Q: What does r2SCAN + spin-orbit coupling + Boltzmann transport with a constant mean free path give for Ag2AlSc in Fm-3m, #225 (r2SCAN structure) (remark: not checked against measurements)?
A: The three-axis-averaged transverse orbital Δρ/ρ(0) at Bℓ = 100 T nm (ℓ the mean free path) is 0.84 %, the three-axis-averaged transverse orbital Δρ/ρ(0) at Bℓ = 1000 T nm (ℓ the mean free path) is 44 %, the relative resistivity change from orbital motion in a longitudinal magnetic field, averaged over three axes at Bℓ = 100 T nm is 0.33 % and the relative resistivity change from orbital motion in a longitudinal magnetic field, averaged over three axes at Bℓ = 1000 T nm is 6.0 %.